Calculated properties

DD-RSH-CAM run on alpha-AgGaO2 (R-3m), Ag on Ga's site finished: ZPL for capture of a valence-band hole (initial charge state -1) = 1.72 eV, relaxation energy for hole capture in charge state -1 = 0.72 eV, mean phonon energy ħω for hole capture at q = -1 = 47 meV, lower bound on the Huang–Rhys factor S for hole capture in charge state -1 = 15.4, classical hole capture barrier from the configuration coordinate diagram (initial charge -1) = 0.35 eV, PL band maximum ħω_max for radiative capture of a VBM hole in charge state -1 = 1.00 eV
DFT-HSE06 run on Cd0.886Zn0.114Se (F-43m), random alloy finished: calculated Eg (with SOC) = 1.47 eV, calculated band gap bowing parameter = 0.38 eV
DFT-HSE06 run on (110)-oriented tetragonal CdMgP4Si2 surface (No. 82), P termination above MgSi, from the bulk band edges finished: ionization potential (IP) = 5.8 eV
DFT-HSE06 run on monoclinic HfO2 (P21/c), S on O's site next to a vacancy of Hf (remark: the host may rearrange around S_O–v_Hf(+4); S_O–v_Hf can rearrange into a lower defect; shallow levels aren't counted) finished: most positive stable charge state = 4 e
r2SCAN+U run on CaMnF5 (C2/c), (11-2) surface, ending in F over F and F finished: surface relaxation Δz of the outer F atoms (relative to the slab center, outward positive) = -0.04 Å
DFT-r2SCAN run on hexagonal CrN2 (chromium dinitride) (No. 194), (0001) face, N termination above Cr finished: surface energy per unit area = 3.2 J/m²
r2SCAN+rVV10 run on orthorhombic NdSeTe2 (No. 63) finished: total DOS at the Fermi energy calculated with SOC = 0.17 per eV per atom
r2SCAN+U run on (001)-oriented monoclinic Al4B2CoO10 surface (No. 14), O termination above O and Al, from the bulk band edges finished: ionization potential (IP) = 7.7 eV
DD-RSH-CAM run on tetragonal ZrO2 (zirconia) (No. 137), Rh_Zr center (remark: further charges may be stable) finished: emission bandwidth at 300 K for electron capture by a center of charge 0 = 0.70 eV
DFT-r2SCAN run on half-Heusler TiPtGe (F-43m), (100) surface, ending in TiGe over Pt, from the bulk band edges finished: ionization potential (IP) = 4.4 eV
DFT-HSE06 run on rhombohedral KLaTe2 (No. 166), Ba_K center finished: (+1/0) charge transition level above the VBM = 2.14 eV, (+1/0) charge transition level below the CBM = 0.06 eV
DFT-r2SCAN run on Ti(CO3)2 (P21/c), (011) surface, ending in O (out of CO) over C (out of CO) and O finished: surface energy per unit area = 0.6 J/m²
DFT-HSE06 run on ZnGe0.25Si0.75As2 (No. 122), random solid solution finished: bandgap to the lowest conduction state at the zone-edge wave vector (0.5, 0.5, 0) = 1.78 eV, band gap from the valence band maximum to the conduction band edge near k = (0.07, 0, 1) = 1.79 eV
r2SCAN with HSE06 band edges run on orthorhombic Si2ON2 (disilicon dinitride oxide) (No. 36), V_N center, in the growth that favours it most (remark: further charges may be stable) finished: defect formation energy at the valence band maximum (q = +1) = 0.61 eV, defect formation energy at the valence band maximum (q = 0) = 3.59 eV, defect formation energy at the valence band maximum (q = -1) = 7.32 eV, defect formation energy at the valence band maximum (q = -2) = 13.41 eV, defect formation energy at the valence band maximum (q = -3) = 20.48 eV
DFT-r2SCAN run on (100)-oriented B2 AuMg surface (No. 221), a half layer of Au termination above Mg finished: tensile surface stress τ averaged over in-plane directions = 1.1 N/m
DFT-r2SCAN run on Ba8HfTi7O24 (I4mm) finished: cell volume per atom = 13 Å³ per atom